DFT results

Q: What does r2SCAN+rVV10 give for SnWO4 (010) (space group Pbcn, No. 60)?
A: The surface energy is 0.28 J/m².

Task: estimate the r²SCAN result for CaRh2B2 (space group Fddd, No. 70).
Answer: formation energy -0.70 eV per atom

Q: What does r²SCAN give for Zr2CuSi2PSe (space group P4/nmm, No. 129)?
A: The magnetic moment is 0.00 μB per atom.

Task: estimate the r²SCAN result for SrLaAlHfO6 (space group R3, No. 146).
Answer: density 7.17 g/cm³, energy above competing phases 41 meV/atom and cohesive energy 6.87 eV/atom

Task: estimate the r2SCAN+rVV10 result for Li3ZnGa2AlS7 (space group P1, No. 1).
Answer: magnetic moment 0.00 μB per atom

Task: estimate the r²SCAN result for ordered MgSiAs1.5P0.5 (30-1) (space group C2, No. 5).
Answer: surface energy 0.78 J/m²

Task: estimate the PBEsol result for Ta3RuSn2C (space group Fd-3m, No. 227).
Answer: bulk modulus 219 GPa

Q: What does a learned potential, on a structure that the potential relaxed and DFT didn't give for Ga2GeAs2 (space group R3m, No. 160)?
A: The volume by a learned potential, on a structure that it relaxed and DFT didn't is 22.58 Å³ per atom, the formation energy by a learned potential, on a structure that it relaxed and DFT didn't is -0.349 eV per atom and the energy above rivals by a learned potential, on a structure that it relaxed and DFT didn't is 20 meV per atom.

Task: estimate the derived from a search for surface states (r2SCAN) result for ZnSO4 (space group Cmcm) (remark: may differ on a face or cut of like energy).
Answer: share of the crystal's semilocal gap that the face keeps 98 %

Task: estimate the r²SCAN result for U2Tc3Si5 (space group P4/mnc, No. 128).
Answer: density 9.18 g/cm³, energy above competing phases -32 meV/atom, cohesive energy 5.91 eV/atom and states at Fermi level 0.69 per eV per atom

Q: What does r²SCAN give for ScNi4Si (space group P6_3/mmc, No. 194)?
A: The volume is 12.7 Å³ per atom.

Q: What does HSE06 give for Cs7Zn12GaSe16 (space group P1, No. 1)?
A: The computed band gap with spin-orbit coupling is 3.12 eV.

Task: estimate the r²SCAN result for Hf2Cd2N (space group P-3m1, No. 164).
Answer: magnetic moment 0.00 μB per atom

Q: What does r²SCAN give for Zn23Cr7HfGeN32 (space group Cm, No. 8)?
A: The volume is 11.4 Å³ per atom.

Task: estimate the r²SCAN result for TaNbIr (space group Cmmm, No. 65).
Answer: bulk modulus 261 GPa

Q: What does r²SCAN give for Mn2FeRh3 (10-13) (space group P-3m1, No. 164)?
A: The work function is 4.33 eV.